Computed values

When L10 iron platinum (P4/mmm, #123) is calculated with DFT (PBE), the c-axis unscreened plasma energy is 5.993 eV, the ρ × λ (directional average) is 7.773 10⁻¹⁶ Ω m², the basal-plane ρλ is 6.885 10⁻¹⁶ Ω m² and the ρ0 × λ (∥ c) is 10.47 10⁻¹⁶ Ω m². When CuCo (P3m1, #156) (on the lattice of RhCo) is calculated with DFT (PBE), the c-axis unscreened plasma energy is 5.441 eV, the ρ × λ (directional average) is 8.777 10⁻¹⁶ Ω m², the basal-plane ρλ is 7.616 10⁻¹⁶ Ω m² and the ρ0 × λ (∥ c) is 12.63 10⁻¹⁶ Ω m².